DFT results

With PBE0+SOC, we obtain for BN (boron nitride) in R3m a computed band gap of 7.3 eV. Experimentally, BN (hexagonal, P63/mmc) has a band gap of 6.4 eV (approximate).
With r2SCAN meta-GGA, we obtain for SrCo2Ge2 in I4/mmm a formation energy per atom of -0.4 eV/atom.
With AK13, we obtain for Bi3SbTe6 in Pm a computed band gap of 0.9 eV.
With EAM (force field), we obtain for Ti4Al3 in P6/mmm (remark: doubtful: it relaxed to a cell whose proportions differ from the given one's by over 8%; without LO-TO splitting) a highest optical phonon frequency at Γ of 410 cm-1.
With TM, we obtain for MgCu2B2 in I4/mmm a DOS near E_F (about ±0.2 eV) of 0.343 states/eV per atom.
Calculations on ordered W0.5Mo0.5Pt in P4/mmm with AM05 (remark: doubtful: it includes the strain energy of another functional's geometry) yield a formation energy per atom of -0.2 eV/atom.
With r2SCAN+D3(BJ), we obtain for ordered PSeBr0.75Cl0.25 in Cm a direction-averaged hole mass m_h (harmonic mean) of 1.213 m₀.
With r2SCAN meta-GGA, we obtain for CsRbAuP in P2_1/m a formation energy per atom of -0.6 eV/atom.
With DFT (PBEsol), we obtain for VMoSi4 in C2/m (remark: without LO-TO splitting) a highest optical phonon frequency at Γ of 423 cm-1.
Calculations on Cu2MnSnSSe3 in Cm with r2SCAN meta-GGA yield a computed band gap of 0.0 eV.
With SCAN+rVV10, we obtain for TaRuAs in F-43m a mean atomic volume of 17 Å³ per atom.
Calculations on fcc platinum (+2.25% (111) biaxial strain) with HSE06 hybrid DFT yield a DOS near E_F (about ±0.2 eV) of 1.210 states/eV per atom and an avg. Fermi velocity v_F of 5.629 10⁵ m/s.
Calculations on Y3OsZn2 in P4/mmm with DFT (PBEsol) (remark: without LO-TO splitting) yield a highest optical phonon frequency at Γ of 205 cm-1.
Calculations on NbPtAl2 in P4/mmm (under uniaxial strain of +1.5% in the [001] direction, other dimensions fixed) with HSE06 hybrid DFT yield a DOS near E_F (about ±0.2 eV) of 0.346 states/eV per atom and an avg. Fermi velocity v_F of 5.368 10⁵ m/s.
With EAM (force field), we obtain for Ta3WNi2 in Fmm2 a mean atomic volume of 15 Å³ per atom.
With r2SCAN meta-GGA, we obtain for WCl3 in R-3c (remark: doubtful: a missing or small moment may come from starting with too little spin, or none) a lowest zone-center optical phonon frequency (negative if imaginary) of 89.38 cm-1.
With Tersoff (force field), we obtain for ZnO in P63mc (-0.5% biaxial strain in the (11-20) plane) a strain energy of 0.308 meV atom⁻¹ and a direction-averaged in-plane stress σ_ip (positive for tension) of -0.705 GPa.
Calculations on Mg5NbO6 in C2/m with HSE06 hybrid DFT yield a mean atomic volume of 10 Å³ per atom.
Calculations on ordered Zr0.5Ti0.5Te2 in P2/m ((100) plane strained biaxially by +2.4%, remaining dimensions unchanged) with r2SCAN+D3(BJ) yield a lowest zone-center optical phonon frequency (negative if imaginary) of 71.04 cm-1.
With PET-MAD-S 1.6 (machine-learned potential), we obtain for ZrAu5P in P4/mmm a formation energy per atom of -0.1 eV/atom.
With r2SCAN+rVV10+SOC, we obtain for NaScOsH6 in F-43m a mean atomic volume of 9 Å³ per atom.
With PET-MAD-S 1.6 (machine-learned potential), we obtain for Pb4HgS5 in R-3m a mean atomic volume of 26 Å³ per atom.
With vdW-DF-cx, we obtain for ordered Sc0.25In0.5Al0.25N in R-3m (+2.4% (0001) biaxial strain) a computed lowest direct band-gap energy E_dir of 1.456 eV.
Calculations on ordered Mg0.8Hg0.2Se0.4Te0.6 in Imm2 (cell parameters taken from Mg4MnSe2Te3) with HSE06 hybrid DFT yield a mean nearest-neighbour (NN) spacing of 2.686 Å and a mean distance between the mercury site and the 4 closest atoms of 2.805 Å.
Calculations on Ba2O2Te in C2/m with HSE06 hybrid DFT yield a lowest zone-center optical phonon frequency (negative if imaginary) of 54.71 cm-1.
With HSE06 hybrid DFT, we obtain for wolframite InTaO4 in P2/c (-0.5% uniaxial strain along [010]) a computed lowest direct band-gap energy E_dir of 5.495 eV.
Calculations on ordered V2CS0.5Se0.5 in P-6m2 with MACE-MPA-0 (machine-learned potential) (remark: without LO-TO splitting) yield a highest optical phonon frequency at Γ of 437 cm-1.
With DFT (PBEsol), we obtain for MnIr3 in P4/mmm ((110) plane strained biaxially by +2.25%, remaining dimensions unchanged) (remark: not the ground state) a DOS near E_F (about ±0.4 eV) of 1.049 states/eV per atom, a maximum phonon frequency at Γ (simulation cell) of 232.2 cm-1, a maximum site-projected spin moment of 2.631 μ_B, a strain energy of 30.79 meV atom⁻¹ and a direction-averaged in-plane stress σ_ip (positive for tension) of 15.23 GPa.
Calculations on PdGaIn4 in P4/mmm with rSCAN (remark: doubtful: it includes the strain energy of another functional's geometry) yield a formation energy per atom of -0.3 eV/atom.
With AM05, we obtain for ordered Cd0.5Hg0.5S0.5Te0.5 in Pmm2 (remark: doubtful: it includes the strain energy of another functional's geometry) a formation energy per atom of -0.3 eV/atom.
Calculations on Cu2HgSiS4 in I-42m with PET-MAD-S 1.6 (machine-learned potential) yield a G_Hill of 28.15 GPa, a Young's modulus (Voigt–Reuss–Hill average) of 75.01 GPa, an elastic stiffness coefficient c11 of 100.6 GPa, an elastic stiffness coefficient c12 of 67.33 GPa, an elastic stiffness coefficient c13 of 61.66 GPa and an elastic stiffness coefficient c33 of 90.49 GPa.
With r2SCAN meta-GGA, we obtain for AuSbTe in C2/c a computed lowest direct band-gap energy E_dir of 0.626 eV.